DFT results

crystal, space group, case, theory, remark, result
monoclinic hafnium oxide, -, "(H_{i} + Y_{Hf}) complex, in the q = 0 charge state", r2SCAN meta-GGA, -, net Bader charge of one oxygen atom located 3.6 Å from the centre of the defect -1.30 e; net Bader charge of one hafnium atom located 4.0 Å from the centre of the defect 2.64 e; net Bader charge of one oxygen atom located 4.6 Å from the centre of the defect -1.35 e; net Bader charge of one oxygen atom located 5.1 Å from the centre of the defect -1.34 e
monoclinic zirconia, -, "(O_{i} + Ge_{Zr}) complex, charge 0, on the O site with 4 Zr at 2.15 to 2.27 Å, atom: O with 1 O at 1.44 Å, 1 Ge at 1.91 Å and 2 Zr at 2.26 to 2.66 Å, part of the defect", r2SCAN meta-GGA, -, net Bader charge on O in the ground state -0.70 e
low quartz (silica), -, "C_{Si}, in the q = 0 charge state", r2SCAN meta-GGA, -, mean Bader charge per atom for 4 O atoms lying 1.4 Å from the defect center -1.40 e; net Bader charge of one silicon atom located 2.8 Å from the centre of the defect 3.23 e; mean Bader charge per atom for 3 Si atoms lying 2.9 Å from the defect center 3.23 e; mean Bader charge per atom for 3 O atoms lying 3.4 Å from the defect center -1.62 e; net Bader charge of one oxygen atom located 3.5 Å from the centre of the defect -1.61 e; mean Bader charge per atom for 3 O atoms lying 3.7 Å from the defect center -1.62 e
W, Pm-3n, "O trapped at a vacancy, the lowest of the inequivalent W sites, O next to 4 W", r2SCAN meta-GGA, -, QTAIM atomic charge q(O) -1.21 e; volume of the O atom's Bader basin 9.5 Å³
Ir(111) (clean surface), -, "O atom (bonded to C, and to Ir of the surface) of intact adsorbed EtCOOH, adsorbed at an areal density of 0.98/nm²", r2SCAN on r2SCAN+rVV10 geometries, -, net Bader charge of the oxygen atom in the ground state -1.16 e; Bader charge of O with the core hole (hole charge included) -0.72 e; increase in the adsorbate's Bader electron population with the core hole (an overestimate of the charge transfer) 0.51
amorphous InGaZnO4 bearing 6.9 OH groups per square nanometer, -, "surface O atom (bonded to H and Ga, and to Si of the adsorbate; 0.5 Å below the adsorbate-free surface's top heavy atom) beside intact adsorbed SiCl4, adsorbed at an areal density of 0.86/nm²", r2SCAN on r2SCAN+rVV10 geometries, "one small patch, and a learned potential made the glass; the surface is metastable, as it has a lower form; at best metastable, as a reacted form is lower", net Bader charge of the oxygen atom in the ground state -1.41 e; Bader charge of O with the core hole (hole charge included) -0.88 e
rutile tin dioxide, -, "(V_{O} + Sb_{Sn}) complex, in the q = +1 charge state", r2SCAN meta-GGA, the vacancy's electrons may be shared out unevenly, mean Bader charge per atom for 2 O atoms lying 3.2 Å from the defect center -1.27 e; mean Bader charge per atom for 2 O atoms lying 3.7 Å from the defect center -1.27 e; net Bader charge of one oxygen atom located 4.0 Å from the centre of the defect -1.27 e; net Bader charge of one tin atom located 4.1 Å from the centre of the defect 2.57 e
bare hexagonal La2O3(0001), -, surface O atom (bonded to 6 La; 2.1 Å below the surface's top heavy atom; one of 9 alike), r2SCAN on r2SCAN+rVV10 geometries, -, net Bader charge of the oxygen atom in the ground state -1.43 e
hydroxylated α-Al2O3(0001) slab carrying 15.3 bridging OH groups per square nanometer of surface, -, "surface O atom (bonded to H and 2 Al, and to C of the adsorbate; donating 2 H bonds to O; level with the adsorbate-free surface's top heavy atom) beside intact adsorbed CH2, adsorbed at an areal density of 0.73/nm²", r2SCAN on r2SCAN+rVV10 geometries, "at best metastable, as a reacted form is lower", net Bader charge of the oxygen atom in the ground state -1.36 e; Bader charge of O with the core hole (hole charge included) -1.03 e
"O-precovered Ru(0001) (0.25 ML, hcp sites, 2×2)", -, "surface O atom (bonded to Ru, and to Ti of the adsorbate; 0.8 Å above the adsorbate-free surface's top heavy atom) beside intact adsorbed TiCl4, adsorbed at an areal density of 0.99/nm²", r2SCAN on r2SCAN+rVV10 geometries, "partly dissociated, with a bond stretched by over 18%; at best metastable, as a reacted form is lower; a bond of the surface opens", net Bader charge of the oxygen atom in the ground state -0.92 e; Bader charge of O with the core hole (hole charge included) -0.65 e
(0001) surface of β-Si3N4 with NH2 and NH coverages of 6.0 and 6.0 nm⁻², -, "O atom (in C4H10AlO; bonded to C and Al; accepting 3 H bonds from N) of the adsorbed product of the step N-H* + AlMe2(OiPr) → N-AlMe(OiPr)* + CH4, adsorbed at an areal density of 0.67/nm²", r2SCAN on r2SCAN+rVV10 geometries, the product may have lower forms, net Bader charge of the oxygen atom in the ground state -1.35 e; Bader charge of O with the core hole (hole charge included) -0.78 e; increase in the adsorbate's Bader electron population with the core hole (an overestimate of the charge transfer) 0.16
bixbyite indium oxide, No. 206, "(H_{i} + Zn_{In}) complex, 0 charge state, on the indium site with 6 oxygen neighbors between 2.13 and 2.23 Å", r2SCAN meta-GGA, -, net Bader charge of one oxygen atom located 1.5 Å from the centre of the defect -1.35 e; net Bader charge of one oxygen atom located 1.6 Å from the centre of the defect -1.31 e; mean Bader charge per atom for 3 O atoms lying 2.6 Å from the defect center -1.28 e; net Bader charge of one oxygen atom located 2.8 Å from the centre of the defect -1.29 e; mean Bader charge per atom for 4 In atoms lying 3.3 Å from the defect center 1.94 e; net Bader charge of one indium atom located 3.4 Å from the centre of the defect 1.93 e